Simulation summary

DFT (r2SCAN) gives Mg(SCN)₂ (P2₁/c, no. 14) a mean atomic volume of 19.0 Å³/atom.
r²SCAN+rVV10 gives HgSnI₂ (P3̄m1, no. 164) a ΔEf of -0.12 eV/atom.